Crystal  Symmetry  Case  Theory  Result
TiNi2Si6  P-3m1  neutral Ni vacancy, 36-atom cell  OFR2  D(E) averaged from about 0.4 eV below to about 0.4 eV above E$_{F}$ 0.386 states/eV per atom
monoclinic Y$_{6}$ZnSe$_{5}$  C2/m  neutral Zn self-interstitial, 36-atom host supercell  HSE  D(E) averaged from about 0.4 eV below to about 0.4 eV above E$_{F}$ 0.315 states/eV per atom
tetragonal K$_{2}$Sc$_{2}$Bi$_{2}$Se  I4/mmm  -  TM  D(E) averaged from about 0.4 eV below to about 0.4 eV above E$_{F}$ 0.298 states/eV per atom
tetragonal Mg$_{2}$Rh$_{5}$CoB$_{2}$  P4/mbm  Zn incorporated on the Mg sublattice, substituted fraction x = 1/8  r2SCAN+rVV10  D(E) averaged from about 0.4 eV below to about 0.4 eV above E$_{F}$ 0.406 states/eV per atom; spin polarization around the Fermi energy -22.48 %; total spin magnetic moment of the cell 12.45 μ_B; largest on-site spin moment 2.320 μ_B